Simulation summary

Compound  Symmetry  System  Functional  Remark  Result  experiment
Hf2CN  P4/nmm  (100) face, slab thickness = 4.8 Å  r²SCAN  -  electronic density of states near the Fermi level (within about 0.2 eV) 0.477 states/eV per atom  -
Ru4AuAl5  P4/mmm  -  HSE06  -  calculated bandgap energy 0.00 eV  -
Nb3Ir  Pm-3n  -  r²SCAN  -  unit-cell edge length a 5.147 Å  a = 5.136 Å (Cr3Si type (A15))
Sc9ZrAl2  P4/mmm  indium on the aluminum site, 1 out of 4  LDA  -  electronic density of states near the Fermi level (within about 0.4 eV) 1.355 states/eV per atom  -
Ti4RuPd  P4/mmm  -  MACE-MPA-0 (machine-learned potential)  without LO-TO splitting  highest phonon wavenumber at q = 0 (without LO–TO splitting) 317 cm-1  -
LiAgSO4  I-4  Hg substituting for Ag, 1 in 5  mBJ  -  total magnetization of the cell 1 μB; maximum local spin moment 0.580 μB  -
MgHf3N  Cmcm  (110) face, slab thickness = 12.5 Å  GGA-PBEsol  -  electronic density of states near the Fermi level (within about 0.2 eV) 0.844 states/eV per atom  -
Sc2GaAl3N6  P4mm  lead on the aluminum site (site 3 of 3), 1 out of 12  HSE06  doubtful  calculated largest gap near E_F 1.044 eV  -
Sb2SnSe5  P1  neutral selenium-on-antimony antisite defect (site 1 of 2), 32-atom host supercell, chemical potentials taken from the elemental phases  rVV10  doubtful  energy of formation 1.03 eV  -
CrSb3S8  R-3m  ultrathin sheet, 2 monolayers  MS0  -  workfunction 5.45 eV  -
TiAuZnGa  Pmmm  neutral gold vacancy defect, 32-atom simulation cell  BEEF-vdW  -  electronic density of states near the Fermi level (within about 0.4 eV) 0.675 states/eV per atom  -
Mg2CdN2  I4/mmm  -  r²SCAN  -  unit-cell edge length a 3.135 Å; lattice parameter c 13.12 Å; D_calc 4.872 g/cc; ⟨d_NN⟩ 2.102 Å  -
V2MoAl  P4_2/mmc  -  HSE06  -  electronic density of states near the Fermi level (within about 0.4 eV) 0.714 states/eV per atom; stiffness matrix element C11 343.7 GPa; stiffness matrix element C12 134.2 GPa; stiffness matrix element C13 113.9 GPa; stiffness matrix element C33 314.9 GPa; stiffness matrix element C44 65.88 GPa  -
Sn4PtS10  P-3m1  neutral tin vacancy defect (site 1 of 2), 45-atom host supercell, chemical potentials taken from the elemental phases  PET-OMat-S+D3(BJ) (machine-learned potential)  -  energy of formation 4.96 eV  -
CdZnI4  P-4m2  neutral zinc vacancy defect, 24-atom host supercell, chemical potentials taken from the elemental phases  rVV10  -  energy of formation 2.95 eV  -
MgHg3STe3  Amm2  -  GGA-PBEsol  -  θ_D from elastic constants 145.6 K  -